Calculated properties

At the r2SCAN+rVV10 level, the system of one Ne atom and a single unsupported 1H-MoS2 sheet without defects (at the saddle point for passage through the sheet) shows a vertical distance from the central plane of the sheet of 0.53 angstrom, a q_Bader(Ne) of -0.11 e, a closest Ne···Mo contact distance between guest and sheet of 2.15 angstrom, an aperture widening (avg. in-plane shift of nearest atoms away from guest) of 0.25 angstrom, a displacement of the most displaced sheet atom of 0.31 angstrom and a sheet deformation energy of 2.57 eV.